At the DFT-PBEsol level, GaCuLaMg in F-43m (remark: without LO-TO splitting) shows a maximum zone-center phonon frequency (no LO-TO splitting) of 203 cm-1.
According to PET-OMAD-S (machine-learned potential), Ga2MgSc3 in P4/mmm (remark: without LO-TO splitting) has a maximum zone-center phonon frequency (no LO-TO splitting) of 259 cm-1.